Simulation summary

1. AgInSn (F-43m), (110) surface, 11.7 Å film: r2SCAN mean nearest-neighbor separation 2.859 angstrom, slab thickness d between the centres of the outermost atoms 9.588 angstrom, smallest interatomic separation 2.808 angstrom
2. K2CaSn2S4 (C2/m, #12), (100) face, 13.0 Å thick film: HSE06 mean nearest-neighbor separation 2.703 angstrom, slab thickness d between the centres of the outermost atoms 12.25 angstrom, smallest interatomic separation 2.484 angstrom
3. TiTaIn2 (P4/mmm, #123), (110) face, 4.1 Å thick film: r2SCAN mean nearest-neighbor separation 2.891 angstrom, slab thickness d between the centres of the outermost atoms 2.378 angstrom, smallest interatomic separation 2.720 angstrom
4. HgAsP (R3m, #160), (11-20) face, 3.5 Å thick film: PBEsol mean nearest-neighbor separation 2.442 angstrom, slab thickness d between the centres of the outermost atoms 1.675 angstrom, smallest interatomic separation 2.191 angstrom